DFT results

Ba3Sc2S6 (I4/mmm), on the lattice of Ba3Lu2S6 by PBEsol (remark: doubtful) -> mean electronic relative permittivity 5.815, long-wavelength refractive index (mean over directions) 2.411